compound & symmetry & case & theory & remark & result \\
\hline
anatase TiO$_{2}$(101) after fluorination to 10.3 F nm⁻² & - & reaction Ti* + 4 F* + 3 H2(g) → Ti vacancy + TiH3F(g) + 3 HF(g) at a top Ti atom (originally bonded to 4 O and 2 F), 1.16 nm² surface cell & rev-vdW-DF2//r2SCAN+rVV10 & r2SCAN+rVV10 missed its lab check on which materials etch & overall reaction energy per atom removed 9.50 eV \\
hydrogen-passivated Ge(100)-2×1 surface with one hydrogen atom on each dimer atom & - & etch step (*Ge)2(*GeH)Ge• + CCl4(g) → (*Ge)2(*GeH)GeCl + CCl3(g) (the dangling bond taking Cl from CCl4), 1.28 nm² surface cell & r2SCAN+rVV10 & not checked against measurements & adsorption energy before reaction (negative if bound) -0.31 eV; reaction energy (from the separated reactants to the separated products) -0.98 eV; reaction energy (from the separated reactants to the adsorbed products, before desorption) -1.21 eV; desorption energy of the gaseous product 0.23 eV \\
H$_{2}$O$_{2}$/NH$_{3}$ oxidation of the Ge-Ge bond in Ge(GeH$_{3}$)$_{2}$(OH)-GeH$_{3}$, a cluster model of germanium, in water & - & multi-step oxidation pathway, 3 extra explicit waters, 1 mol L⁻¹ pre-associated etchant & r2SCAN-D4/SMD//B3LYP-D4 & this method missed its lab check; ωB97M-V's barriers for Ge and SiGe are far above those from measured etch rates & Gibbs energy barrier at 25 °C (largest rise from the reactants or any minimum reached first) 65.5 kJ/mol; log10 of the Eyring rate per bond in s⁻¹ (25 °C, 1 mol/L of preassociated etchant) 1.3 \\
insertion reaction MoOCl$_{3}$ + SiF$_{2}$ → MoO(SiClF$_{2}$)Cl$_{2}$ in the gas phase & - & - & ωB97X-D3(BJ) & - & transition-state entropy at 298 K and 1 bar (relative to the separated reactants, doublet path, step 2 of 2) -185.2 J/(mol K); zero-point contribution to the transition-state enthalpy (relative to the separated reactants, doublet path, step 2 of 2) 7.2 kJ/mol \\
amorphous 1:2:1 indium-gallium-zinc oxide & - & Ga atom (with a share of the trapped electrons; neighbours O at 1.86, 1.88 and 1.91 Å; nearest metal In at 2.76 Å; 1.31 Å from the defect) at an O vacancy with one H 3.9 Å away (charge -1; as H on metal; the missing O was bonded to 2 Ga and 1 Zn; the metals nearest to the vacant site are Ga at 1.3 Å, Ga at 2.1 Å, In at 2.1 Å, Ga at 3.3 Å and Ga at 3.4 Å) & DFT (r2SCAN) & a learned potential made the glass; metals trap two of the electrons, and in HSE06 such forms are almost never as stable as charge +1 & gain of s electrons in the atom's sphere (relative to the same atom without the defect) 0.08 \\
amorphous HfO2 on amorphous Al2O3 & - & Hf atom (bonded to 6 O at 1.99 to 2.23 Å; 4.7 Å from the defect's centre; 1.6 Å into the amorphous HfO2 from the interface) at an O vacancy with added H (charge +3; 1.2 Å into the amorphous HfO2 from the interface) in a stack & r2SCAN ΔSCF on HSE06 geometries & atoms' shifts narrowly missed their lab check; one small model of the interface; includes a wider rearrangement of the stack; atoms move off their sites; the passivant doesn't stay bonded at the defect; the frozen core made Hf's shifts 21% too large in test molecules & core-level Hf 4f binding-energy shift (relative to the same atom without the defect) 0.20 eV \\
4H-SiC & P63mc & As on Si's site next to Mg on Si's site, 4H polytype, charge 0, spin 1/2, on the quasi-cubic site of Si and the quasi-cubic site of Si, about C1 symmetry, nucleus: Si with 4 C at 1.85 to 1.89 Å, 1.85 Å from the atom with the most spin, the lower in isotropic coupling's size of 2 such & hybrid DFT (HSE06) & the isotropic part lacks core polarization & principal ²⁹Si hyperfine value (smallest in size) 29.1 MHz; principal ²⁹Si hyperfine value (middle in size) 29.6 MHz; principal ²⁹Si hyperfine value (largest in size) 31.2 MHz \\
α-Ga$_{2}$O$_{3}$ & - & point defect Ag$_\text{i}$ & r2SCAN with HSE06 band edges & a lower state may be missing; less sure for a partly filled d or f shell; an unsure finite-size correction; the carriers may be the host's own; a charge may not be stable; the host's gap may be too narrow & transition level above valence band (+4/+3) 0.66 eV; transition level below conduction band (+4/+3) 3.97 eV \\
gaseous PCl & - & name: phosphorus monochloride & binary-encounter-Bethe (BEB) theory on Hartree-Fock orbitals with an ωB97M-V threshold & this method missed its lab check & peak total electron-impact ionization cross section 6.87 Å² \\
extra hydrogen atom in an interstitial position near the (001) Si/SiO$_{2}$ boundary (atomistic model 2) & - & Δz = 7.0 Å into Si from interface 2, 2 Si bonded in the +1 state, 1 Si in the -1 state & HISS & one site in one model; its depth differs with its charge; the same calculation in HSE06 missed its lab check & effective correlation energy U (charge 0) -0.13 eV \\
Ni replacing Ti at the (131) twin boundary of C54-type TiSi$_{2}$ & - & solute density 1.37 per nm², axis labels chosen so that a < b < c & DFT (r2SCAN) & - & shortest Ni-Si distance 2.34 Å; shortest Ni-Ti distance 2.93 Å; Bader charge of the Ni solute -0.35 e; expansion normal to the boundary, relative to the clean one 0.01 Å \\
IrO2 & P42/mnm & Zn on O's site & DFT (r2SCAN) & - & Bader charge of Zn 0.86 e; magnetic moment of Zn 0 μB; relaxation volume 7.2 Å³; shortest Zn-O distance 1.96 Å; shortest Zn-Ir distance 2.33 Å \\